Calculated properties

formula & space group & case & method & density of states within about 0.4 eV of the Fermi level [states/eV per atom] \\
\hline
intermetallic Mg$_3$La$_3$Ir$_2$Au & P31m & - & HISS & 0.542 \\
D019 Ti$_3$In & P6$_3$/mmc & Ti-site Na (Na$_{Ti}$), 16.7% Na-doped & DFT-LDA & 1.285 \\
intermetallic Ru$_9$Ir$_5$ & P3m1 & Ir-site Cu (Cu$_{Ir}$) (site 2 of 5), 6.67% Cu-doped & r²SCAN+D3(BJ)+SOC & 0.862 \\
intermetallic MgZr$_6$Sn & P$\bar{6}$m2 & Zr-site Sc (Sc$_{Zr}$) (site 1 of 2), sublattice concentration 1/18 & N12 & 1.003 \\